- non-crystalline In–Ga–Zn oxide with [In]:[Ga]:[Zn] = 1:4:1, Ga atom (bonded to 5 O; 3.92 Å from the defect) at interstitial H (charge -1; as a hydroxyl; nearest metals Ga at 2.5 Å, Zn at 2.7 Å, In at 2.7 Å, Ga at 3.0 Å and In at 3.0 Å): LAK on r2SCAN geometries (remark: such values missed their lab check; a learned potential made the glass; it may ionize in a larger cell; metals trap two of the electrons, and in HSE06 such forms are almost never as stable as charge +1; includes a lasting rearrangement of the glass) quadrupole coupling C_Q of ⁷¹Ga -19.0 MHz
- amorphous oxide of In and Ga in the atomic ratio 1:5, Ga atom (bonded to 5 O; 3.55 Å from the defect) at an O vacancy with one H 2.8 Å away (charge -1; as H on metal; the missing O was bonded to 3 Ga; the metals nearest to the vacant site are Ga at 1.5 Å, Ga at 1.7 Å, Ga at 2.2 Å, Ga at 3.2 Å and Ga at 3.3 Å): LAK on r2SCAN geometries (remark: such values missed their lab check; a learned potential made the glass; metals trap two of the electrons, and in HSE06 such forms are almost never as stable as charge +1; the sign means little, as η is near 1) quadrupole coupling C_Q of ⁷¹Ga -9.5 MHz
- amorphous Ga-Zn oxide (Ga:Zn = 2:1), Ga atom (neighbours O at 1.82, 1.87 and 1.89 Å; H at 1.59 Å; nearest metal Zn at 2.95 Å; 1.59 Å from the defect) at an O vacancy holding one H (charge +1; as H on metal; the missing O was bonded to 2 Ga and 1 Zn; nearest metals Ga at 1.9 Å, Zn at 2.0 Å, Ga at 2.5 Å, Ga at 2.5 Å and Zn at 3.5 Å): LAK on r2SCAN geometries (remark: such values missed their lab check; a learned potential made the glass; includes a lasting rearrangement of the glass) quadrupole coupling C_Q of ⁷¹Ga -12.8 MHz, field-gradient asymmetry η 0.67
- amorphous oxide of Ga and Zn in the atomic ratio 5:1, Ga atom (bonded to 4 O; 3.11 Å from the defect) at interstitial H (charge -1; as a hydroxyl; nearest metals Ga at 2.3 Å, Ga at 2.4 Å, Ga at 2.4 Å, Zn at 2.7 Å and Ga at 3.1 Å): HSE06 on r2SCAN geometries (remark: such values missed their lab check; a learned potential made the glass; metals trap two of the electrons; includes a lasting rearrangement of the glass) quadrupole coupling C_Q of ⁷¹Ga -26.1 MHz
- amorphous oxide of In and Ga in the atomic ratio 1:2, Ga atom (bonded to 5 O at 1.84 to 2.11 Å), pristine structure from quench run 7: LAK on r2SCAN geometries (remark: such values missed their lab check; a learned potential made the glass) quadrupole coupling C_Q of ⁷¹Ga 15.3 MHz
- amorphous Ga-Zn oxide (Ga:Zn = 1:1), Ga atom (bonded to 4 O; 3.28 Å from the defect) at an O vacancy holding one H (charge +1; as H on metal; the missing O was bonded to 2 Ga and 1 Zn; nearest metals Ga at 1.5 Å, Ga at 2.1 Å, Zn at 2.3 Å, Ga at 3.3 Å and Ga at 3.4 Å): LAK on r2SCAN geometries (remark: such values missed their lab check; a learned potential made the glass) quadrupole coupling C_Q of ⁷¹Ga 19.0 MHz